* wurtzite ZnO (P63mc), P on O's site, net spin 0 μB at charge +3 and 1 μB at charge +2, in a metastable form at charge +3: HISS (remark: the same atoms are lower as another defect; it has rearranged away from the named sites; one charge is never the lowest (negative U)) mass-weighted displacement ΔQ between the charge states (+3/+2) 17.42 amu^½ Å, largest displacement of an atom between the charge states (+3/+2) 1.74 Å
* α-cristobalite SiO₂(101) with mixed OSiMe3/OH termination (2.4 and 2.4 nm⁻², respectively), etch step (*O)Si(CH3)3 + HF(g) + MeOH(g) → (*O)SiF(CH3)2 + CH3OH(g) + CH4(g) (HF replacing CH3, with MeOH as the proton's relay), in-plane supercell area: 1.63 nm2: transition-state theory on r2SCAN+rVV10 (remark: this method missed its lab check on barriers) log10 of the rate constant of crossing the barrier in s⁻¹ (from the adsorbed state, 25 °C) -23.8, log10 of the rate constant of crossing the barrier in s⁻¹ (from the adsorbed state, 250 °C) -8.4, log10 of the rate constant of crossing the barrier in s⁻¹ (from the adsorbed state, 600 °C) -0.2
* baddeleyite-type HfO₂, complex of fluorine replacing oxygen and silicon replacing hafnium (FO–SiHf), charge 0, spin 1/2, on the O site with 3 Hf at a mean 2.08 Å, about C1 symmetry, nucleus: Si with 3 O at 1.68 to 1.72 Å, part of the defect and with the most spin: HSE net spin on the atom (in its Voronoi cell) 0.598 electrons, net s spin on the atom (in its PAW sphere) 0.201 electrons, net p spin on the atom (in its PAW sphere) 0.166 electrons, net d spin on the atom (in its PAW sphere) 0.007 electrons
* bare CoSi2(111), ending in a Si-Co-Si trilayer, surface Co atom (bonded to 7 Si, and to Ti of the adsorbate; 0.5 Å below the adsorbate-free surface's top heavy atom) beside intact adsorbed TiI4, coverage 0.91 per nm²: RPBE ΔSCF on r2SCAN+rVV10 geometries (remark: its lab check passed, but had no case like this; partly dissociated, with a bond stretched by over 18%; at best metastable, as a reacted form is lower) core-level Co 2p3/2 binding-energy shift (relative to the substrate's own line) 0.25 eV
* amorphous In-Zn oxide (In:Zn = 1:3), In atom (bonded to 5 O at 2.09 to 2.24 Å), defect-free, quenched sample 7: LAK on r2SCAN geometries (remark: such values missed their lab check, which had only other elements; a learned potential made the glass) quadrupole coupling C_Q of ¹¹⁵In 347 MHz
* V_Al defect in the interface region of Al₂O₃ on Al₀.₂₅Ga₀.₇₅N(0001), 0.8 Å into the Al0.25Ga0.75N from interface 1, the Ga face, (0001), of Al0.25Ga0.75N against Al2O3, at a site bonded to 3 N + 1 O, Fermi level at the VBM of Al0.25Ga0.75N, against fcc Al: HISS (remark: one site in one model; a broken-symmetry spin state; a hybrid's energy for a metal is a doubtful reference; not checked against measurements) formation energy (charge 0) 9.55 eV
* Si₃N₄ (No. 159), α-Si₃N₄-type, shear plane (0001), shear direction [112̄0], stress-free in all other components: r²SCAN (remark: the indices depend on the axes' setting, which may be turned 180° about c from the usual one) distance between the Si-N neighbours that the load stretches most (at 0% shear strain) 1.737 Å, distance between the Si-N neighbours that the load stretches most (at 1.4% shear strain) 1.741 Å, distance between the Si-N neighbours that the load stretches most (at 3.5% shear strain) 1.748 Å, distance between the Si-N neighbours that the load stretches most (at 7% shear strain) 1.760 Å, distance between the Si-N neighbours that the load stretches most (at 10.5% shear strain) 1.775 Å, distance between the Si-N neighbours that the load stretches most (at 14% shear strain) 1.791 Å
* wurtzite-type GaN with zinc substituted on 37.5% and tungsten on 12.5% of the cation sites, fully relaxed Ga₂₄Zn₁₈W₆N₄₈ supercell, one special quasi-random structure: LDA (remark: the same calculation in HSE06 missed its lab check; a structure has almost no gap, so the k-mesh may be too coarse) theoretical band gap (counting any defect levels) 0.00 eV
* the reaction MoCp2* → Mo(cyclo[CCHCHCHCH])(Cp)* + H* on Mo/Si-terminated tetragonal MoSi2(110): harmonic transition-state theory on r2SCAN+rVV10//rev-vdW-DF2 (remark: the same calculation in rev-vdW-DF2 missed its lab check on barriers; an adsorbate's ring lies on the surface, and has nearly left its metal) log10 of the backward rate constant in s⁻¹ (300 °C, per site at unit coverages) 7.6
* fluorinated rutile-type TiO₂(110) with 5.2 F/nm² in on-top sites and 5.2 F/nm² in bridge sites, surface Ti atom (bonded to 4 O and 2 F, and to O of the adsorbate; 1.5 Å below the adsorbate-free surface's top heavy atom) beside intact adsorbed MeOH, areal coverage of 0.87 per square nanometer: r2SCAN on r2SCAN+rVV10 geometries (remark: one of several forms of this termination; the surface is metastable, as it has a lower form; less sure, as electrons probably drifted into a level that the hole pulls down) Bader charge of Ti (with the core hole, counting its charge) 2.13 e
* TaN(100) (cubic, clean, distorted), F atom (bonded to Ta of the surface) of reacted CH3F (split into CH3 (on Ta) and F (on Ta)), areal coverage of 0.65 per square nanometer: r2SCAN+rVV10 (remark: the thin slab distorts; the surface is metastable, as it has a lower form; other products may be lower) bond length F-Ta (to the surface) 1.91 Å, height above the adsorbate-free surface's top heavy atom 1.4 Å
* cubic Y2O3 (Ia-3), Co on Y's site, charge -2, spin 1, on the Y site with 6 O at a mean 2.28 Å, about C1 symmetry, nucleus: Y with 6 O at 2.21 to 2.36 Å, 3.26 Å from the atom with the most spin: HSE (remark: hardly checked against measurements for such a metal; the isotropic part lacks core polarization) isotropic ⁸⁹Y hyperfine coupling a 3.62 MHz, axial ⁸⁹Y hyperfine coupling b (A∥ = a + 2b) 0.45 MHz
* amorphous In-Ga-Zn oxide (In:Ga:Zn = 4:1:1), In atom (neighbours O at 2.10, 2.14, 2.32, 2.33 and 2.44 Å; H at 1.85 Å; nearest metal In at 3.15 Å; 1.85 Å from the defect) at an O vacancy holding one H (charge +1; as H on metal; the missing O was bonded to 3 In; nearest metals In at 2.1 Å, In at 2.3 Å, In at 2.5 Å, In at 3.1 Å and In at 3.2 Å): HSE06 ΔSCF on r2SCAN geometries (remark: not checked against measurements; a learned potential made the glass; without the cell's charged background, about 0.2 eV higher per unit of positive charge) core-level In 3d binding-energy shift (relative to its element's mean in the defect-free film) 0.30 eV
* anatase polymorph of TiO₂ with 1 Ga and 1 Sb incorporated substitutionally at Ti sites for every 16 formula units, energetically preferred among sampled configurations, mechanically free: HSE06 on r2SCAN+rVV10 geometries (remark: the same calculation in r2SCAN+rVV10 missed its lab check; these methods wrongly put other TiO2 phases below rutile) energy relative to the rutile phase -51.9 meV per formula unit
* a-GaZnO (Ga:Zn = 2:1), Ga atom (bonded to 4 O at 1.79 to 1.92 Å) (the higher in coupling of 2 such), defect-free, melt-quenched sample 7: LAK on r2SCAN geometries (remark: such values missed their lab check; a learned potential made the glass; the sign means little, as η is near 1) quadrupole coupling C_Q of ⁷¹Ga -20.2 MHz
* CdTe (F-43m) with In on 3.12% of the Cd sites (4.5×10²⁰ cm⁻³), periodic array of neutral dopants, at the undoped r2SCAN+rVV10 lattice, no spin-orbit coupling: LAK on r2SCAN geometries (remark: not checked against measurements; its carriers are neither clearly free nor bound) mean energy of the majority-spin In s level in the conduction band (above the valence band edge) 1.65 eV, bottom of the majority-spin In s level in the conduction band (above the valence band edge) 1.56 eV, top of the majority-spin In s level in the conduction band (above the valence band edge) 1.70 eV, filling of the majority-spin In s level in the conduction band 93 %, share on In of the majority-spin In s level in the conduction band 31 %
* HfZrO₄ (No. 7), complex of fluorine replacing oxygen and lanthanum replacing hafnium (FO–LaHf), polar orthorhombic polymorph, (001) planes occupied alternately by hafnium and zirconium, defect of net charge -2 at the oxygen position 2.04 to 2.16 Å from 2 Zr and 2.13 Å from 1 Hf: r²SCAN Bader charge of O (one atom 2.2 Å from the defect's centre) -1.33 e, Bader charge of O (one atom 2.3 Å from the defect's centre) -1.37 e, Bader charge of O (one atom 2.4 Å from the defect's centre) -1.32 e, Bader charge of O (one atom 2.6 Å from the defect's centre) -1.32 e, Bader charge of Zr (one atom 2.7 Å from the defect's centre) 2.65 e, Bader charge of O (one atom 2.8 Å from the defect's centre) -1.30 e
* a-GaZnO (Ga:Zn = 5:1), Ga atom (bonded to 4 O; 2.62 Å from the defect) (the higher in shift of 2 such) at interstitial H (charge -1; as H on metal; nearest metals Zn at 1.7 Å, Ga at 1.7 Å, Ga at 2.6 Å, Ga at 2.6 Å and Ga at 3.3 Å): r²SCAN (remark: not checked against measurements; a learned potential made the glass; usually not the lowest form at this charge; without the cell's charged background, about 0.2 eV higher per unit of positive charge; with the core hole its sign may differ) initial-state Ga 1s binding-energy shift (relative to its element's mean in the defect-free film) 0.03 eV, initial-state Ga 1s binding-energy shift (relative to the same atom without the defect) -0.08 eV
* a free-standing (110) film of 4 cation layers cut from rutile (P42/mnm) GeO2, 2×1 cell, with 2 HCl taken up on each face per 36 Å² cell: r2SCAN+rVV10 (remark: not checked against measurements) mean bond length of Cl bound to 1 cation (at the surface) 2.26 Å, mean Bader charge of Cl bound to 1 cation (at the surface) -0.56 e, mean bond length of O bound to 3 cations (at the surface) 1.89 Å, mean Bader charge of O bound to 3 cations (at the surface) -1.29 e, mean bond length of OH bound to 2 cations (at the surface) 1.92 Å, mean Bader charge of OH bound to 2 cations (at the surface) -0.62 e
* pre-reaction complex of the gas-phase ligand exchange ZnCl₂ + SiH(CH₃)₃ → ZnHCl + SiCl(CH₃)₃, singlet state: ωB97X-D3(BJ) entropy at 298 K and 1 bar relative to the separated reactants -120.2 J/(mol K), Zn-Si distance (additional bond between the two reactants) 2.91 Å, Zn-Si Mayer bond order (additional bond between the two reactants) 0.16, total Hirshfeld charge on the first reactant's atoms -0.15 e
* wurtzite AlN (No. 186), complex of scandium replacing aluminum and zirconium replacing aluminum (ScAl–ZrAl), charge -1, spin 1, about Cs symmetry, nucleus: N with 3 Al at 1.87 to 1.89 Å, 1 Sc at 2.13 Å and 1 Zr at 2.71 Å, 2.71 Å from the atom with the most spin: DD-PBE0 on HSE06 geometries isotropic ¹⁴N hyperfine coupling a -1.10 MHz, axial ¹⁴N hyperfine coupling b (A∥ = a + 2b) 0.64 MHz, quadrupole coupling eQVzz/h of ¹⁴N -1.25 MHz, net spin on the atom (in its Voronoi cell) 0.064 electrons
* wurtzite GaN (P63mc), Li on Ga's site next to Mn on Ga's site, charge 0, spin 1, about Cs symmetry, nucleus: Ga with 4 N at 1.93 to 2.02 Å, 3.19 Å from the atom with the most spin: r2SCAN on HSE06 geometries (remark: the isotropic part lacks core polarization; in a test radical the isotropic part was over 25% off the all-electron value) isotropic ⁶⁹Ga hyperfine coupling a 25.8 MHz, axial ⁶⁹Ga hyperfine coupling b (A∥ = a + 2b) 1.46 MHz
* interstitial oxygen near the interface between amorphous HfO₂ and monolayer MoS₂, 0.0 Å into the monolayer MoS2 from interface 2, bonded to 1 Hf + 1 S at charge 0, bonded to 1 Hf + 1 S at charge -2: HSE06+D3(BJ) (remark: one site in one model; a metastable level; includes a wider rearrangement of the stack; not converged with the cell's size; this method missed its lab check) transition level above valence band of amorphous HfO2 (-1/-2) 2.86 eV, transition level below conduction band of amorphous HfO2 (-1/-2) 2.70 eV
* sapphire (Al₂O₃), complex of lanthanum replacing aluminum and yttrium replacing aluminum (LaAl–YAl), charge -1, spin 1/2, about C1 symmetry, nucleus: O with 3 Al at 1.80 to 2.00 Å and 1 La at 2.43 Å, 3.09 Å from the atom with the most spin: DD-PBE0 on HSE06 geometries isotropic ¹⁷O hyperfine coupling a -58.0 MHz, axial ¹⁷O hyperfine coupling b (A∥ = a + 2b) -3.78 MHz, quadrupole coupling eQVzz/h of ¹⁷O 3.71 MHz, net spin on the atom (in its Voronoi cell) 0.065 electrons
* amorphous In-Ga-Zn oxide (In:Ga:Zn = 1:3:2), O atom (bonded to 2 Ga and 1 Zn; 3.36 Å from the defect) at an O vacancy (charge 0; the missing O was bonded to 1 In, 2 Ga and 1 Zn; nearest metals In at 1.6 Å, Ga at 2.0 Å, Zn at 2.1 Å, Ga at 2.2 Å and Zn at 3.6 Å): LAK on r2SCAN geometries (remark: such values missed their lab check; a learned potential made the glass) quadrupole coupling C_Q of ¹⁷O 3.45 MHz
* amorphous In-Ga-Zn oxide (In:Ga:Zn = 3:1:1), O atom (bonded to 1 In, 1 Ga and 1 Zn; 3.53 Å from the defect) at interstitial H (charge +1; as a hydroxyl; nearest metals Ga at 2.4 Å, In at 2.6 Å, Ga at 2.6 Å, In at 2.9 Å and In at 2.9 Å): r²SCAN (remark: not checked against measurements; a learned potential made the glass; without the cell's charged background, about 0.2 eV higher per unit of positive charge; with the core hole its sign may differ) initial-state O 1s binding-energy shift (relative to its element's mean in the defect-free film) -0.69 eV, initial-state O 1s binding-energy shift (relative to the same atom without the defect) 0.28 eV
* monoclinic ZrO₂, complex of germanium replacing zirconium and germanium replacing zirconium (GeZr–GeZr), charge +1, spin 1/2, about Ci symmetry, nucleus: Zr with 7 O at 2.02 to 2.72 Å, 2.72 Å from the atom with the most spin, mean of 2 alike: HSE quadrupole coupling eQVzz/h of ⁹¹Zr -56.7 MHz, field-gradient asymmetry η 0.44, net spin on the atom (in its Voronoi cell) -0.002 electrons, net d spin on the atom (in its PAW sphere) -0.001 electrons
* the aqueous oxidation of the Ge-Ge bond of Ge(OH)2F-GeH3 (a cluster model of germanium) by H2O2, 3 further explicit waters, etchant at 1 mol/L, multistep oxidation: PBE0-D3(BJ)/SMD//B3LYP-D4 (remark: this method missed its lab check) Gibbs energy of the reactant complex relative to the separated reactants (25 °C) 19.9 kJ/mol, Gibbs energy of the intermediate relative to the separated reactants (adduct, 25 °C) 45.5 kJ/mol, Gibbs energy of the second transition state relative to the separated reactants (Ge-O forms, Ge-Ge breaks, O-O breaks and H transfer, 25 °C) 99.0 kJ/mol, Gibbs energy of the product complex relative to the separated reactants (25 °C) -329.9 kJ/mol
* HfC (No. 225), Na impurity, rich limits from the elemental reference phases or the onset of spontaneous vacancy formation, neglecting secondary compound phases: optB86b-vdW on r2SCAN geometries (remark: the same calculation in r2SCAN missed its lab check; this route is in doubt) equilibrium activation energy of diffusion by Hf vacancies, from its most stable site (Hf-rich) 11.07 eV, equilibrium activation energy of diffusion by Hf vacancies, from its most stable site (C-rich) 9.65 eV
* bare Mo(110), surface Mo atom (bonded to H and 10 Mo, and to C of the adsorbate; level with the adsorbate-free surface's top heavy atom) beside intact adsorbed CH2, coverage 0.89 per nm²: PBEsol ΔSCF on r2SCAN+rVV10 geometries core-level Mo 3d5/2 binding energy (from the Fermi level, calibrated to one measured line) 227.85 eV, core-level Mo 3d5/2 binding-energy shift (relative to the substrate's own line) -0.04 eV
* rhombohedral perovskite LaAlO₃, complex of fluorine replacing oxygen and a lanthanum monovacancy (FO–VLa), most stable configuration of each charge state: DD-r2SCAN (remark: rough, as the host's stress is far from linear; the supercell may bias an open shell's anisotropy; not checked against measurements) lowest principal value of the elastic dipole (positive if it expands the crystal) (charge -1, Fermi level at the valence band top) -3.2 eV, middle principal value of the elastic dipole (positive if it expands the crystal) (charge -1, Fermi level at the valence band top) 0.2 eV, highest principal value of the elastic dipole (positive if it expands the crystal) (charge -1, Fermi level at the valence band top) 2.6 eV
* Hf at the Rh(111)/TiN(111) coincidence interface with Ti-terminated TiN, 1 solute per 1.00 nm², 16:13 surface unit cell match, twist angle 13.9°, TiN strain -0.4% and -0.4%: RPBE (remark: the same calculation in r2SCAN missed its lab check; an idealized interface, with no sites tried inside the TiN; the conductor would break within itself first) Rice-Wang change in the work of separation per solute atom (negative if embrittling) (solute on the Rh fracture surface) -0.27 eV